DFT results

lithium arsenide [P6_3/mmc], keeping the Li3Sb lattice by GGA-PBEsol → theoretical band gap 0.82 eV
Al6N5P [P3m1] by PET-MAD-S 1.6 (machine-learned potential) → lowest Γ-point phonon frequency excluding acoustic modes (imaginary reported as negative) 94.45 cm-1